DFT results

trigonal HfSeS (P-3m1), +1.5% biaxial strain in the (0001) plane by r2SCAN+rVV10 => hole effective mass (harmonic mean over directions) 0.297 m₀, strain energy E$_s$ 5.239 meV atom⁻¹, average in-plane stress (σ$_{xx}$ + σ$_{yy}$)/2 (tensile > 0) 2.301 GPa
tetragonal strontium hafnium zirconium oxide (Sr$_3$HfZr$_2$O$_9$) (P4/mmm) by DFT (PBEsol) (remark: doubtful) => hole effective mass (harmonic mean over directions) 1.227 m₀